DFT results

Within ωB97X-V, the bimolecular oxidative-addition reaction between Ru(C6H6)(g) and CH4(g) producing RuH(C6H6)(CH3)(g) is found to have a Hirshfeld partial charge on the Ru atom of the first reactant of 0.20 e.
the bimolecular oxidative-addition reaction between RuH2(PF3)3(g) and HI(g) producing RuH3I(PF3)3(g) was studied in ωB97X-D3(BJ), where its Hirshfeld partial charge on the Ru atom of the first reactant equals 0.06 e, its reacting I-H bond distance in reactant 2 equals 1.61 Å, its Mayer bond order in reactant 2 of the I–H bond involved in the reaction equals 0.99 and its q_Hirshfeld(I) in reactant 2 equals -0.06 e.